| Formula | Space group | Functional | Result |
|---|---|---|---|
| BaLu2ZnSe5 | I4/mcm | PBEsol | elastic constant C13 38.58 GPa; elastic constant C33 123.5 GPa; elastic constant C44 26.23 GPa; Poisson's ratio (Hill average) 0.299; longitudinal speed of sound in a polycrystal 3.694 km/s; transverse speed of sound in a polycrystal 1.976 km/s |
| Rh2NiAl | P4/mmm | PBEsol | elastic constant C13 212.4 GPa; elastic constant C33 266.2 GPa; elastic constant C44 161.8 GPa; Poisson's ratio (Hill average) 0.330; longitudinal speed of sound in a polycrystal 6.039 km/s; transverse speed of sound in a polycrystal 3.043 km/s |
| rhombohedral ordered Sn0.2Si0.8C | R3m, No. 160 | PBEsol | elastic constant C13 63.92 GPa; elastic constant C33 487.6 GPa; elastic constant C44 127.7 GPa; Poisson's ratio (Hill average) 0.195; Vickers hardness (empirical estimate) 22.83 GPa; longitudinal speed of sound in a polycrystal 9.702 km/s |
| tetragonal NbRuPt2 | P4/mmm, No. 123 | PBEsol | elastic constant C13 212.5 GPa; elastic constant C33 457.9 GPa; elastic constant C44 191.7 GPa; Drude plasma energy (mean over directions) 4.920 eV; Drude plasma energy (in the basal plane) 4.419 eV; Drude plasma energy (along c) 5.795 eV |
| tetragonal HfCoNiSi2 | I-4m2, No. 119 | PBEsol | elastic constant C13 161.9 GPa; elastic constant C33 317.1 GPa; elastic constant C44 108.2 GPa; largest spin moment on one atom 0.284 μB; Poisson's ratio (Hill average) 0.296; longitudinal speed of sound in a polycrystal 5.853 km/s |
| rhombohedral PtPbF6 | R-3, No. 148 | r2SCAN | elastic constant C13 16.55 GPa; elastic constant C33 36.77 GPa; elastic constant C44 18.78 GPa; Poisson's ratio (Hill average) 0.321; longitudinal speed of sound in a polycrystal 2.117 km/s; transverse speed of sound in a polycrystal 1.086 km/s |
| trigonal TlZnInCl6 | P312, No. 149 | PBEsol | elastic constant C13 15.79 GPa; elastic constant C33 21.65 GPa; elastic constant C44 8.54 GPa; Poisson's ratio (Hill average) 0.333; longitudinal speed of sound in a polycrystal 2.922 km/s; transverse speed of sound in a polycrystal 1.463 km/s |
| ZrSn3S7Se | P3m1 | HSE06+D3(BJ) | elastic constant C13 14.64 GPa; elastic constant C33 43.06 GPa; elastic constant C44 13.87 GPa; Poisson's ratio (Hill average) 0.232 |
| tetragonal Ba2Zn2OSe2F2 | I4/mmm, No. 139 | HSE06 | elastic constant C13 43.44 GPa; elastic constant C33 75.28 GPa; elastic constant C44 29.08 GPa; Poisson's ratio (Hill average) 0.308; longitudinal speed of sound in a polycrystal 4.209 km/s; transverse speed of sound in a polycrystal 2.215 km/s |
| MgBeZnTe3 | P3m1 | PBEsol | elastic constant C13 28.50 GPa; elastic constant C33 96.67 GPa; elastic constant C44 14.92 GPa; Poisson's ratio (Hill average) 0.313; longitudinal speed of sound in a polycrystal 3.891 km/s; transverse speed of sound in a polycrystal 2.030 km/s |
| rhombohedral HfSi5C6 | R3, No. 146 | GFN1-xTB (tight binding) | elastic constant C13 97.46 GPa; elastic constant C33 340.5 GPa; elastic constant C44 78.27 GPa; Poisson's ratio (Hill average) 0.281; longitudinal speed of sound in a polycrystal 8.187 km/s; transverse speed of sound in a polycrystal 4.520 km/s |
| trigonal Mg3Hg2ZnS6 | P3m1, No. 156 | PBEsol | elastic constant C13 43.08 GPa; elastic constant C33 100.3 GPa; elastic constant C44 15.72 GPa; Poisson's ratio (Hill average) 0.364; longitudinal speed of sound in a polycrystal 4.381 km/s; transverse speed of sound in a polycrystal 2.028 km/s |
| tetragonal MgCdZn2S4 | I-42m, No. 121 | PBEsol | elastic constant C13 58.64 GPa; elastic constant C33 92.33 GPa; elastic constant C44 33.13 GPa; Poisson's ratio (Hill average) 0.341; longitudinal speed of sound in a polycrystal 5.103 km/s; transverse speed of sound in a polycrystal 2.507 km/s |
| CaCdOS | P63mc | SG4 | elastic constant C13 49.61 GPa; elastic constant C33 106.6 GPa; elastic constant C44 27.59 GPa; Poisson's ratio (Hill average) 0.319; longitudinal speed of sound in a polycrystal 4.998 km/s; transverse speed of sound in a polycrystal 2.578 km/s |
| rhombohedral Na4RaP2 | R-3m, No. 166 | PBEsol | elastic constant C13 13.45 GPa; elastic constant C33 51.48 GPa; elastic constant C44 16.30 GPa; Poisson's ratio (Hill average) 0.239; longitudinal speed of sound in a polycrystal 3.975 km/s; transverse speed of sound in a polycrystal 2.327 km/s |
| trigonal BaSnWO6 | P312, No. 149 | LDA | elastic constant C13 56.88 GPa; elastic constant C33 87.54 GPa; elastic constant C44 36.05 GPa; Poisson's ratio (Hill average) 0.331; longitudinal speed of sound in a polycrystal 4.652 km/s; transverse speed of sound in a polycrystal 2.337 km/s |
| tetragonal Sr2AuSb | P4/mmm, No. 123 | PBEsol | elastic constant C13 31.58 GPa; elastic constant C33 68.24 GPa; elastic constant C44 22.36 GPa; Drude plasma energy (mean over directions) 3.559 eV; Drude plasma energy (along c) 5.307 eV; resistivity times mean free path, ρλ (mean over directions) 27.31 10⁻¹⁶ Ω m² |
| Sr4MgTe5 | R-3m | PBEsol | elastic constant C13 27.29 GPa; elastic constant C33 61.20 GPa; elastic constant C44 28.45 GPa; Poisson's ratio (Hill average) 0.266; longitudinal speed of sound in a polycrystal 3.646 km/s; transverse speed of sound in a polycrystal 2.059 km/s |
| rhombohedral La2NiAg | R3m, No. 160 | PBEsol | elastic constant C13 45.56 GPa; elastic constant C33 74.47 GPa; elastic constant C44 20.77 GPa; Poisson's ratio (Hill average) 0.408; longitudinal speed of sound in a polycrystal 3.089 km/s; transverse speed of sound in a polycrystal 1.216 km/s |
| CsNaMgSe2 | I-4m2 | PBEsol | elastic constant C13 11.21 GPa; elastic constant C33 28.90 GPa; elastic constant C44 7.63 GPa; median energy of the optical transitions 5.533 eV; Poisson's ratio (Hill average) 0.265; longitudinal speed of sound in a polycrystal 3.082 km/s |
| Ti2GaC | R3m | PBEsol | elastic constant C13 66.75 GPa; elastic constant C33 284.1 GPa; elastic constant C44 100.1 GPa; Poisson's ratio (Hill average) 0.200; longitudinal speed of sound in a polycrystal 7.340 km/s; transverse speed of sound in a polycrystal 4.493 km/s |
| tetragonal MgMoCu2 | P4/mmm, No. 123 | r2SCAN | elastic constant C13 108.0 GPa; elastic constant C33 163.7 GPa; elastic constant C44 105.8 GPa; Poisson's ratio (Hill average) 0.298; longitudinal speed of sound in a polycrystal 5.402 km/s; transverse speed of sound in a polycrystal 2.897 km/s |
| B2CSe | I-42d | PBEsol | elastic constant C13 108.9 GPa; elastic constant C33 408.8 GPa; elastic constant C44 215.4 GPa; Poisson's ratio (Hill average) 0.147; longitudinal speed of sound in a polycrystal 9.628 km/s; transverse speed of sound in a polycrystal 6.196 km/s |
| Ca2Mn3As2O2 | I-4m2 | PBEsol | elastic constant C13 34.64 GPa; elastic constant C33 102.8 GPa; elastic constant C44 53.61 GPa; largest spin moment on one atom 3.200 μB; Poisson's ratio (Hill average) 0.183; longitudinal speed of sound in a polycrystal 5.221 km/s |
| Hf3Zn | P4/mmm | HSE06 | elastic constant C13 94.19 GPa; elastic constant C33 139.3 GPa; elastic constant C44 102.5 GPa; Poisson's ratio (Hill average) 0.264; longitudinal speed of sound in a polycrystal 4.024 km/s; transverse speed of sound in a polycrystal 2.277 km/s |
| trigonal EuLaZn3In | P3m1, No. 156 | HSE03 | elastic constant C13 25.43 GPa; elastic constant C33 47.80 GPa; elastic constant C44 17.43 GPa; largest spin moment on one atom 7.041 μB; Poisson's ratio (Hill average) 0.267; longitudinal speed of sound in a polycrystal 3.295 km/s |
| tetragonal ordered Hf0.5Zr0.5Au | P4mm, No. 99 | PBEsol | elastic constant C13 119.3 GPa; elastic constant C33 221.8 GPa; elastic constant C44 86.88 GPa; Drude plasma energy (mean over directions) 4.459 eV; Drude plasma energy (in the basal plane) 4.666 eV; Drude plasma energy (along c) 4.014 eV |
| tetragonal Ca3ZnN2O | P4/mmm, No. 123 | PBEsol | elastic constant C13 50.33 GPa; elastic constant C33 237.9 GPa; elastic constant C44 38.68 GPa; Poisson's ratio (Hill average) 0.256; longitudinal speed of sound in a polycrystal 6.816 km/s; transverse speed of sound in a polycrystal 3.902 km/s |
| rhombohedral CaLaSe2 | R-3m, No. 166 | PBEsol | elastic constant C13 48.77 GPa; elastic constant C33 91.07 GPa; elastic constant C44 52.02 GPa; Drude plasma energy (mean over directions) 3.909 eV; Drude plasma energy (in the basal plane) 4.068 eV; Drude plasma energy (along c) 3.572 eV |
| tetragonal Rb4TlF5 | I4, No. 79 | PBEsol | elastic constant C13 15.39 GPa; elastic constant C33 51.24 GPa; elastic constant C44 10.07 GPa; Poisson's ratio (Hill average) 0.297; longitudinal speed of sound in a polycrystal 3.106 km/s; transverse speed of sound in a polycrystal 1.670 km/s |
| tetragonal InAl2P2Sb | I-4m2, No. 119 | PBEsol | elastic constant C13 51.34 GPa; elastic constant C33 98.13 GPa; elastic constant C44 44.57 GPa; Poisson's ratio (Hill average) 0.279; Vickers hardness (empirical estimate) 5.248 GPa; longitudinal speed of sound in a polycrystal 5.373 km/s |
| rhombohedral SrNiH6 | R-3m, No. 166 | AM05 | elastic constant C13 22.64 GPa; elastic constant C33 59.19 GPa; elastic constant C44 21.54 GPa; Poisson's ratio (Hill average) 0.238; longitudinal speed of sound in a polycrystal 4.484 km/s; transverse speed of sound in a polycrystal 2.630 km/s |